DFT results

r2SCAN gives Cd2SSe (Cm) (Cm chemical order, 50% hetero-pairs) a volume of 27.2 Å³ per atom. PBEsol predicts that a sheet of ScBiSe2Te (remark: doubtful) has an electron affinity of 4.11 eV.